dissociation of adsorbed CCHCCHO into adsorbed CCHCCO and H on Ru(10-11)
functional: rev-vdW-DF2
remark: this method missed its lab check
transition-state energy relative to the adsorbed reactant: 0.66 eV

breakup of surface-bound CHC into adsorbed CH and a C adatom on the (110) face of molybdenum already carrying 6.2 oxygen atoms per square nanometer, A = 1.12 nm²
functional: rev-vdW-DF2
remark: this method missed its lab check on clean surfaces' barriers
transition-state energy relative to the adsorbed reactant: 1.33 eV
TS energy shift, covered minus clean surface, gas-referenced: 0.71 eV